Calculated properties

Q: What does SevenNet-0 (machine-learned potential) give for Cd6SnSi5P9As3 (space group P1) (far pair)?
A: The pairwise interaction energy ΔE_int (positive = repulsive) is -0.001 eV.

Q: What does HSE give for the (11-20) surface plane of trigonal ordered K0.5Na0.5GeAs (space group #156) (slab thickness = 7.6 Å)?
A: The VBM depth below vacuum is 3.35 eV.

Q: What does HSE give for the (110) surface of Sc5RhGa4 (space group P4/mmm) (4.7 Å film) (remark: doubtful)?
A: The average DOS within approximately ±0.2 eV of the Fermi level is 0.739 states/eV per atom.

Q: What does PET-OMat-S (machine-learned potential) give for V_Fe^× in tetragonal Hf5Fe2Au (space group #140) (32-atom simulation cell, with respect to the elemental phases)?
A: The E_form is 1.53 eV.

Task: estimate the r²SCAN result for Ru_As^× in monoclinic RuAsP (space group #10) (24-atom supercell).
Answer: average nearest-neighbor outward relaxation at the defect site 0.003 Å and maximum host-atom displacement Δr_max 0.126 Å

Q: What does GGA-PBEsol give for tetragonal RuZn4 (space group #87)?
A: The minimum optical phonon frequency ω_min at the Γ point (imaginary modes negative) is 117.4 cm-1.

Task: estimate the WC result for the (001) surface plane of tetragonal MoFe4 (space group #139) (slab thickness = 14.5 Å).
Answer: total magnetic moment per atom 1.93 μB per atom

Q: What does HSE give for the (100) surface plane of tetragonal Rh2PdSi2 (space group #127) (slab thickness = 13.8 Å)?
A: The E_vac − EF is 4.72 eV.